1. NbW₄Ir₅ (space group P4/mmm): r²SCAN interband ε2 (0.5 eV) 27, interband ε2 (0.75 eV) 19, interband ε2 (1 eV) 18, interband ε2 (1.25 eV) 21, interband ε2 (1.5 eV) 24, interband ε2 (2 eV) 30
2. Cu₃Ag (space group Cmmm): r²SCAN volume 13.0 Å³/atom